a-InGaZnO4 (cooling rate 3 K/ps), O atom (bonded to 2 Ga and 1 Zn; to 1 In, 2 Ga and 1 Zn without the defect; 2.46 Å from the defect) at an O vacancy (charge 0; the missing O was bonded to 2 Ga and 2 Zn; nearest metals Ga at 1.5 Å, Zn at 1.8 Å, Zn at 1.9 Å, Ga at 2.4 Å and Zn at 3.5 Å); r²SCAN (remark: not checked against measurements; a learned potential made the glass; with the core hole its sign may differ); initial-state O 1s binding-energy shift (relative to its element's mean in the defect-free film): -0.04 eV; initial-state O 1s binding-energy shift (relative to the same atom without the defect): -0.06 eV